First-principles data

low-density a-InGaZnO$_{4}$ (ρ = 5.24 g/cm³), O atom (neighbours Ga at 1.84 Å (which has 4 O), Ga at 1.85 Å (4 O), In at 2.16 Å (5 O); 2.94 Å from the defect) at an O vacancy (charge 0; the missing O was bonded to 2 Ga and 1 Zn; nearest metals Zn at 1.4 Å, Ga at 1.7 Å, Ga at 2.8 Å, Ga at 3.6 Å and In at 3.7 Å)
functional: LAK with a full core hole on r2SCAN geometries
remark: such values missed their lab check; a learned potential made the glass
O K-edge absorption onset shift relative to the same atom without the defect: -0.26 eV
shift of the intensity-weighted mean energy of the O K-edge absorption vs. the same atom with the defect absent: 0.08 eV

a-In–Ga–Zn–O with cation ratio In:Ga:Zn = 1:3:6, O atom (neighbours Ga at 1.90 Å (which has 3 O), Ga at 1.90 Å (4 O), Zn at 2.01 Å (4 O); 2.37 Å from the defect) at an O vacancy (charge 0; the missing O was bonded to 1 Ga and 3 Zn; nearest metals Zn at 2.1 Å, Zn at 2.1 Å, Zn at 2.5 Å, Ga at 2.6 Å and Ga at 3.1 Å)
functional: LAK with a full core hole on r2SCAN geometries
remark: such values missed their lab check; a learned potential made the glass
O K-edge absorption onset shift relative to the same atom without the defect: 0.39 eV
shift of the intensity-weighted mean energy of the O K-edge absorption vs. the same atom with the defect absent: -0.22 eV

amorphous In-Ga-Zn oxide (In:Ga:Zn = 2:2:1), O atom (of a hydroxyl; neighbours Ga at 1.92 Å (which has 5 O), Zn at 2.00 Å (4 O); H at 0.995 Å; 1.0 Å from the defect) at interstitial H (charge +1; as a hydroxyl; nearest metals Ga at 2.3 Å, Zn at 2.5 Å, Zn at 2.9 Å, In at 3.0 Å and In at 3.1 Å)
functional: r2SCAN with half a core hole
remark: such values missed their lab check; a learned potential made the glass
O K-edge absorption onset shift relative to the same atom without the defect: 1.93 eV
shift of the intensity-weighted mean energy of the O K-edge absorption vs. the same atom with the defect absent: 1.22 eV

amorphous In-Ga-O with In:Ga = 1:1, O atom (of a hydroxyl; neighbours Ga at 1.94 Å (which has 5 O), In at 2.18 Å (6 O), In at 2.54 Å (6 O); H at 1.022 Å; 1.02 Å from the defect) at interstitial H (charge +1; as a hydroxyl; nearest metals Ga at 2.4 Å, Ga at 2.5 Å, In at 2.5 Å, In at 2.6 Å and Ga at 3.1 Å)
functional: r2SCAN with a full core hole
remark: such values missed their lab check; a learned potential made the glass
O K-edge absorption onset shift relative to the same atom without the defect: 1.80 eV
shift of the intensity-weighted mean energy of the O K-edge absorption vs. the same atom with the defect absent: 1.21 eV

Ga$_{2}$O$_{3}$ in the amorphous state, O atom (neighbours Ga at 1.87 Å (which has 4 O), Ga at 1.91 Å (4 O), Ga at 1.94 Å (4 O); 2.06 Å from the defect) at an O vacancy (charge +2; the missing O was bonded to 3 Ga; nearest metals Ga at 1.9 Å, Ga at 2.0 Å, Ga at 2.1 Å, Ga at 2.7 Å and Ga at 2.9 Å)
functional: r2SCAN with a full core hole
remark: such values missed their lab check; a learned potential made the glass
O K-edge absorption onset shift relative to the same atom without the defect: -0.41 eV
shift of the intensity-weighted mean energy of the O K-edge absorption vs. the same atom with the defect absent: -0.32 eV

amorphous In-Zn-O with In:Zn = 1:1, O atom (neighbours Zn at 1.96 Å (which has 4 O), Zn at 2.02 Å (4 O), In at 2.26 Å (5 O), In at 2.27 Å (6 O); 2.52 Å from the defect) at an O vacancy (charge +2; the missing O was bonded to 2 In and 1 Zn; nearest metals In at 2.1 Å, Zn at 2.2 Å, In at 2.3 Å, Zn at 2.9 Å and In at 2.9 Å)
functional: LAK with a full core hole on r2SCAN geometries
remark: such values missed their lab check; a learned potential made the glass
O K-edge absorption onset shift relative to the same atom without the defect: -0.32 eV
shift of the intensity-weighted mean energy of the O K-edge absorption vs. the same atom with the defect absent: -0.17 eV

amorphous In-Ga-Zn oxide (In:Ga:Zn = 1:2:1), O atom (neighbours Ga at 1.81 Å (which has 4 O), Ga at 1.92 Å (5 O), In at 2.19 Å (6 O); 1.67 Å from the defect) at an O vacancy (charge +2; the missing O was bonded to 3 Ga; nearest metals Ga at 2.0 Å, Ga at 2.1 Å, Ga at 2.2 Å, Zn at 2.7 Å and Zn at 3.1 Å)
functional: LAK with a full core hole on r2SCAN geometries
remark: such values missed their lab check; a learned potential made the glass
O K-edge absorption onset shift relative to the same atom without the defect: 0.51 eV
shift of the intensity-weighted mean energy of the O K-edge absorption vs. the same atom with the defect absent: -0.25 eV

a-In–Ga–Zn–O with cation ratio In:Ga:Zn = 4:2:3, hydroxyl's O at interstitial H (charge +1)
functional: r2SCAN with a full core hole
remark: such values missed their lab check; a learned potential made the glass; some sites aren't minima in HSE06; some sites include a lasting rearrangement of the glass
mean shift of the O K-edge absorption onset relative to the same atom in the defect-free structure (16 sites): 1.81 eV
displacement of the oxygen K-edge absorption threshold energy from the same atom's defect-free value, minimum over 16 sites: 0.93 eV
defect-induced shift of the O K-edge XAS onset for the same atom (highest of 16 sites): 2.33 eV
1σ spread in the O K-edge onset shift across 16 sites: 0.37 eV
mean shift of the O K-edge absorption onset for the 3 sites coordinated by 2 In and 1 Zn, relative to the same atom in the defect-free structure: 1.56 eV
mean shift of the O K-edge absorption onset for the 6 sites coordinated by 1 In and 2 Zn, relative to the same atom in the defect-free structure: 1.98 eV

a-In–Ga–Zn–O with cation ratio In:Ga:Zn = 2:1:1, O atom (neighbours In at 2.06 Å (which has 5 O), In at 2.13 Å (6 O), In at 2.15 Å (5 O); 2.97 Å from the defect) at an O vacancy (charge +2; the missing O was bonded to 1 In and 2 Ga; nearest metals In at 2.1 Å, Ga at 2.6 Å, Ga at 2.7 Å, Zn at 3.2 Å and In at 3.3 Å)
functional: r2SCAN with a full core hole
remark: such values missed their lab check; a learned potential made the glass
O K-edge absorption onset shift relative to the same atom without the defect: -0.44 eV
shift of the intensity-weighted mean energy of the O K-edge absorption vs. the same atom with the defect absent: -0.05 eV

a-In–Ga–Zn–O with cation ratio In:Ga:Zn = 1:1:2, O atom (neighbours Ga at 1.91 Å (which has 5 O), Zn at 2.08 Å (4 O), Zn at 2.09 Å (4 O), In at 2.21 Å (6 O); 2.25 Å from the defect) at an O vacancy (charge +2; the missing O was bonded to 1 In, 1 Ga and 2 Zn; nearest metals Zn at 1.7 Å, In at 2.3 Å, Ga at 2.5 Å, Zn at 3.1 Å and Zn at 3.3 Å)
functional: LAK with a full core hole on r2SCAN geometries
remark: such values missed their lab check; a learned potential made the glass; includes a lasting rearrangement of the glass
O K-edge absorption onset shift relative to the same atom without the defect: 0.01 eV
shift of the intensity-weighted mean energy of the O K-edge absorption vs. the same atom with the defect absent: -0.17 eV

a-In–Ga–Zn–O with cation ratio In:Ga:Zn = 2:1:2, O atom (neighbours Ga at 1.80 Å (which has 4 O), In at 2.11 Å (5 O), In at 2.17 Å (5 O); 1.6 Å from the defect) at an O vacancy (charge +2; the missing O was bonded to 2 In, 1 Ga and 1 Zn; nearest metals Zn at 2.0 Å, Ga at 2.4 Å, In at 2.4 Å, In at 2.4 Å and Zn at 3.2 Å)
functional: LAK with a full core hole on r2SCAN geometries
remark: such values missed their lab check; a learned potential made the glass; includes a lasting rearrangement of the glass
O K-edge absorption onset shift relative to the same atom without the defect: 0.12 eV
shift of the intensity-weighted mean energy of the O K-edge absorption vs. the same atom with the defect absent: -0.01 eV

a-In–Ga–Zn–O with cation ratio In:Ga:Zn = 3:1:2, O atom (neighbours Ga at 1.82 Å (which has 4 O), In at 2.11 Å (5 O), Zn at 2.18 Å (4 O), In at 2.22 Å (6 O); 1.58 Å from the defect) at an O vacancy (charge +2; the missing O was bonded to 1 In, 2 Ga and 1 Zn; nearest metals Zn at 2.0 Å, In at 2.1 Å, Ga at 2.2 Å, Ga at 2.3 Å and In at 3.7 Å)
functional: r2SCAN with a full core hole
remark: such values missed their lab check; a learned potential made the glass; includes a lasting rearrangement of the glass
O K-edge absorption onset shift relative to the same atom without the defect: -0.32 eV
shift of the intensity-weighted mean energy of the O K-edge absorption vs. the same atom with the defect absent: -0.06 eV